First-principles data

| Formula | Symmetry | Case | Theory | Remark | Result |
|---|---|---|---|---|---|
| SrFeB | P4/nmm | La substituting for Sr, 1 in 8 | MS-B86bl | - | density of states N(E) averaged over approximately E_F ± 0.4 eV 0.610 states/eV per atom; spin polarization around the Fermi energy -30.75 %; total spin moment m_s of the cell 6.9 Bohr magnetons; maximum local spin moment 0.968 Bohr magnetons |
| TaNi3 | P6_3/mmc | - | GAM | - | density of states N(E) averaged over approximately E_F ± 0.4 eV 0.635 states/eV per atom |
| YScInAl | F-43m | neutral aluminum-on-yttrium antisite defect, simulation box of 32 atoms | rev-vdW-DF2 | - | density of states N(E) averaged over approximately E_F ± 0.4 eV 0.623 states/eV per atom |
| Fe2CoNi | Pmmm | - | PBEsol | - | density of states N(E) averaged over approximately E_F ± 0.4 eV 1.224 states/eV per atom; spin polarization around the Fermi energy -20.59 %; maximum local spin moment 2.527 Bohr magnetons |
| Pt7Ag | Fm-3m | neutral Ag-on-Pt antisite (next to 12 Pt), 32-atom cell | r2SCAN+SOC | - | density of states N(E) averaged over approximately E_F ± 0.4 eV 1.027 states/eV per atom |
| ScZrSi | P31m | - | HSE06 | - | density of states N(E) averaged over approximately E_F ± 0.4 eV 0.756 states/eV per atom |
| Cu3Au-type MnNi3 | - | lead dopant on a manganese site, 1-in-8 replacement | TM | - | density of states N(E) averaged over approximately E_F ± 0.4 eV 0.858 states/eV per atom; spin polarization around the Fermi energy -5.34 %; total spin moment m_s of the cell 37.5 Bohr magnetons; maximum local spin moment 3.435 Bohr magnetons |
| Ru2Rh3Co5 | P3m1 | - | WC | - | density of states N(E) averaged over approximately E_F ± 0.4 eV 1.232 states/eV per atom; spin polarization around the Fermi energy -10.60 %; maximum local spin moment 1.784 Bohr magnetons |
| Ti5Ge3 | P6_3/mcm | gold dopant on a titanium site (15-fold site), 1-in-20 replacement | vdW-DF3-opt1 | - | density of states N(E) averaged over approximately E_F ± 0.4 eV 0.761 states/eV per atom |
| tetragonal Cu3AsS4 | - | - | rMS-RPBEl | doubtful: the average over energy may be far from the value at the Fermi level itself, and can even change the other way | density of states N(E) averaged over approximately E_F ± 0.4 eV 0.184 states/eV per atom |
| V4W3Cr | P4/mmm | - | r²SCAN | - | density of states N(E) averaged over approximately E_F ± 0.4 eV 0.911 states/eV per atom |
| Mg3YCu8 | Cm | - | LDA | - | density of states N(E) averaged over approximately E_F ± 0.4 eV 0.451 states/eV per atom |